{"formula": "SrH2", "case": "(001) film, ~14 Å thick, outermost H replaced by F", "xc": "PBE+D3(BJ)", "electron affinity [eV]": 0.99}
{"formula": "gamma-GaSe", "sg": "R3m", "case": "sheet, 1 layer", "xc": "r2SCAN+D4", "electron affinity [eV]": 3.48, "experimental value": "GaSe (phase not stated): electron affinity 3.35 eV"}
{"formula": "2H-SiC", "sg": "P6_3mc", "case": "(11-20) slab, H-passivated thin film, t = 7.7 Å", "xc": "HSE06@PBE", "electron affinity [eV]": 1.73}
{"formula": "ThGeO4", "sg": "I41/a", "case": "(001) surface, 11.5 Å film", "xc": "DFT-LDA", "electron affinity [eV]": 3.29}
{"formula": "MgCdCl4", "sg": "P2/c", "case": "sheet, 2 layers", "xc": "PBE+D3(BJ)", "electron affinity [eV]": 3.74}
{"formula": "SnSi3", "sg": "P3m1", "case": "(11-20) slab, H-passivated thin film, t = 4.0 Å", "xc": "DFT (PBEsol)", "electron affinity [eV]": 2.82}
{"formula": "TaPtSi2", "sg": "Pmn21", "case": "(100) surface, 7.0 Å film", "xc": "revPBE", "electron affinity [eV]": 4.43}
{"formula": "KAuS", "sg": "Cmcm", "case": "(100) slab, 15.7 Å thick layer", "xc": "WC", "electron affinity [eV]": 2.31}
{"formula": "SnGeSb4Te4Se4", "case": "sheet", "xc": "DFT (PBE)", "electron affinity [eV]": 4.63}
{"formula": "HgZnS2", "sg": "P3m1", "case": "(11-20) slab, 5.9 Å thick layer", "xc": "DFT (PBE)", "electron affinity [eV]": 4.10}
{"formula": "SnGeSb4Te8", "case": "sheet", "xc": "SCAN", "remark": "doubtful", "electron affinity [eV]": 4.27}
{"formula": "rutile HfO2", "case": "(110) slab, 10.4 Å thick layer", "xc": "revPBE", "electron affinity [eV]": 3.90, "experimental value": "HfO2 (phase not stated): electron affinity 2.5 eV"}
{"formula": "HfNF", "sg": "F-43m", "case": "(110) surface, 5.4 Å film", "xc": "DFT (PBEsol)", "electron affinity [eV]": 2.26}
{"formula": "CdSe", "case": "(10-10) film, ~15 Å thick, outermost Se replaced by Te", "xc": "PBE0@PBE", "electron affinity [eV]": 3.95}
{"formula": "Ga2SeS", "case": "sheet", "xc": "DFT (PBEsol)", "remark": "doubtful", "electron affinity [eV]": 3.99}
{"formula": "theta-Al2O3", "case": "(001) slab, 10.9 Å thick layer", "xc": "DFT (PBEsol)", "electron affinity [eV]": 3.92, "experimental value": "Al2O3 (phase not stated): electron affinity 1.92 eV"}